Q: What does DFT-r2SCAN give for Au8Cu6InGa (Cmmm) (remark: doubtful: the cell and its end members may not have kept one structure)?
A: The energy of mixing from Au4Cu3In and Au4Cu3Ga in the I4/mmm structure is -1.861 meV/atom.